First-principles data

PBEsol predicts that rutile-type Br2Ca (+1% strain applied along the [110] axis) has a mean high-frequency relative permittivity of 3.234 and a n∞ (orientational average) of 1.798.
PBE predicts that Y2SSe2 in P-6m2 has a mean high-frequency relative permittivity of 6.290.
PBEsol gives NbO6Rb2V in Fm-3m, #225 (remark: doubtful) a mean high-frequency relative permittivity of 10.82 and a n∞ (orientational average) of 3.289.
PBE+D3(BJ) predicts that ordered In0.5Ga0.5S in P-6m2, #187 (pressurized to 2 GPa) (remark: doubtful) has a mean high-frequency relative permittivity of 7.264.